First-principles data

Si-terminated ZrSi2(021) with S at the transition state for inward diffusion (axes c < a < b, 1.6 S atoms/nm², between its most stable site up to 2.58 Å deep and that 2.58 to 5.16 Å deep) was studied in rev-vdW-DF2 (remark: the saddle leads to a state with a displaced host atom), where its maximal displacement magnitude among host atoms equals 0.51 Å and its E_strain(host) equals 1.84 eV.
Al-terminated Al3Ti(110) with N at the transition state for inward diffusion (Γ_N = 5.7 nm⁻² (4 atoms per cell), only the most weakly bound adatom displaced, between the most stable site 0–2.15 Å deep and the most stable site 2.15–5 Å deep) was studied in rev-vdW-DF2, where its magnitude of the largest host-atom displacement from all N in the simulation cell equals 0.86 Å and its energy needed to deform the host lattice to accommodate all N atoms in the cell equals 2.46 eV.
Si/Ti-terminated Ti5Si3(0001) with N in a subsurface interstitial position (nitrogen overlayer of 10.4 atoms/nm² (5 per cell), most loosely bound atom at its most stable interstitial site within a depth of 2.15 Å, others left adsorbed) was studied in rev-vdW-DF2 (remark: metastable, as a structure with one of the layer's atoms under the surface lies lower), where its magnitude of the largest host-atom displacement from all N in the simulation cell equals 0.94 Å and its energy needed to deform the host lattice to accommodate all N atoms in the cell equals 2.06 eV.